[rev-vdW-DF2] reaction Ru(CH2CHCHCH2)(PhEt)* + O* → Ru(CH2CHCHCH)(PhEt)* + OH* on Ru(10-11), PhEt: ethylbenzene (remark: this method missed its lab check): activation barrier from the separately adsorbed reactants = 1.53 eV